Simulation summary

compound	space group	system	theory	remark	energy of substitution [eV]
In2ZnS4	I41/amd, No. 141	Cu-on-Zn substitution (Cu_Zn), site fraction 1/4	PBE	doubtful: it includes the strain energy of another functional's geometry	1.70
ordered SnSi1.5Ge1.5C	Cm, No. 8	Ga-on-Sn substitution (Ga_Sn) (3-fold site), site fraction 1/6	MACE-MPA-0 (machine-learned potential)	doubtful: it relaxed to a cell whose proportions differ from the given one's by over 8%	-1.01
LaAuAl3	I4mm	Zn substituting for Al (4-fold site), 1 in 15	revPBE	doubtful: it includes the strain energy of another functional's geometry	0.34
CsBrF4	C2/m, No. 12	S-on-Br substitution (S_Br) (site 2 of 2), site fraction 1/4	revPBE	doubtful: it includes the strain energy of another functional's geometry	-0.79
CrTiP	P-62m, No. 189	Mn-on-Cr substitution (Mn_Cr), site fraction 1/9	r2SCAN	-	-0.25
MgCaF4	P4/mmm, No. 123	Ag-on-Ca substitution (Ag_Ca), site fraction 1/4	MACE-MPA-0 (machine-learned potential)	-	8.34
MnCd2S3	P3m1, No. 156	P-on-S substitution (P_S) (next to 3 Cd and 1 Mn), site fraction 1/12	PBEsol	not the ground state; doubtful: it includes the strain energy of another functional's geometry	1.91
Mo3NbSe8	Imm2, No. 44	W-on-Mo substitution (W_Mo) (site 2 of 2), site fraction 1/6	r²SCAN+rVV10	doubtful: it includes the strain energy of another functional's geometry	0.40
ordered Sc0.75Al0.25N	I4/mmm, No. 139	O-on-N substitution (O_N) (next to 1 Al and 5 Sc), site fraction 1/16	MACE-MPA-0+D3(BJ) (machine-learned potential)	-	-3.30
TaTiSi4	F222, No. 22	Al-on-Si substitution (Al_Si) (14-fold site), site fraction 1/24	MACE-MPA-0 (machine-learned potential)	-	0.39
In2GaP2As	P3m1	Se substituting for As, 1 in 4	MACE-MPA-0 (machine-learned potential)	-	-0.13
diamond-cubic Ge	Fd-3m, No. 227	substitutional As (As_Ge), site fraction 1/32	LDA	-	0.69
double perovskite OsLiBa2O6	-	Sb-on-Os substitution (Sb_Os), site fraction 1/4	revPBE	doubtful: it includes the strain energy of another functional's geometry	0.78
NbZr2Hf2N5	R3m, No. 160	O-on-N substitution (O_N) (next to 3 Hf and 3 Nb), site fraction 1/20	r²SCAN+D3(BJ)	-	-1.36
Zn3S2Se	P3m1, No. 156	Cl-on-Se substitution (Cl_Se) (site 1 of 2), site fraction 1/8	LDA	doubtful: it includes the strain energy of another functional's geometry	1.15
Mo3TaN4	P-6m2, No. 187	Bi-on-Ta substitution (Bi_Ta), site fraction 1/4	PET-MAD-S 1.6 (machine-learned potential)	-	7.21
ordered In0.75Ga0.25Se0.5S0.5	P3m1, No. 156	Zn-on-Ga substitution (Zn_Ga), doped at 1 in 4, biaxially strained by -3% in the (0001) plane	PBEsol+D3(BJ)	doubtful: it includes the strain energy of another functional's geometry	0.95
Cd11Ba	I41/amd, No. 141	In-on-Cd substitution (In_Cd) (site 2 of 3), site fraction 1/22	vdW-DF-cx	doubtful: it includes the strain energy of another functional's geometry	0.19
half-Heusler LiMgP	F-43m	Se substituting for P, 1 in 16	PET-OMat-S (machine-learned potential)	-	-0.71
Hf2S	P63/mmc, No. 194	Br-on-S substitution (Br_S), site fraction 1/8	PET-OMat-S (machine-learned potential)	-	2.41
Al2Th	Fd-3m, No. 227	Ge-on-Al substitution (Ge_Al), site fraction 1/16	r2SCAN	-	0.03
ordered Hf0.25Zr0.25Ti0.5Si2	Cm, No. 8	Nb-on-Ti substitution (Nb_Ti), site fraction 1/4	r2SCAN	-	0.46
GaZn2CuS4	I-42m, No. 121	Si-on-Ga substitution (Si_Ga), site fraction 1/4	WC	doubtful: it includes the strain energy of another functional's geometry	1.94
SnSSe	P3m1, No. 156	Cl-on-S substitution (Cl_S) (site 1 of 2), site fraction 1/8	PBE+D3(BJ)	-	-0.34